Computed values

crystal & symmetry & system & theory & a [Å] & lattice parameter c [Å] & average distance from the impurity site to the 4 nearest atoms [Å] & ΔV/V (per-atom volumes) [%] \\
\hline
trigonal AlGa$_2$ScN$_4$ & P3m1 & Sc-site Zr, 1 in every 4 substituted & DFT-PBE & 3.273 & 10.60 & 2.071 & 0.850 \\